low quartz (silicon dioxide), nearest-neighbor B_Si–N_O pair, charge +1, spin 1/2, about C1 symmetry, nucleus: O with 1 B at 1.33 Å and 1 Si at 1.64 Å, 2.44 Å from the atom with the most spin | r2SCAN on HSE06 geometries (remark: in a test radical the isotropic part was over 25% off the all-electron value) | isotropic ¹⁷O hyperfine coupling a -4.45 MHz | axial ¹⁷O hyperfine coupling b (A∥ = a + 2b) -5.19 MHz
monoclinic hafnia, nearest-neighbor Sn_Hf–V_O pair, charge +1, spin 1/2, on the O site with 3 Hf at a mean 2.08 Å, about C1 symmetry, nucleus: O with 4 Hf at 2.10 to 2.34 Å, 4.15 Å from the atom with the most spin | PBEsol on HSE06 geometries (remark: this charge is never the stable one) | isotropic ¹⁷O hyperfine coupling a -7.56 MHz | axial ¹⁷O hyperfine coupling b (A∥ = a + 2b) -2.00 MHz | quadrupole coupling eQVzz/h of ¹⁷O -1.08 MHz | net spin on the atom (in its Voronoi cell) 0.029 electrons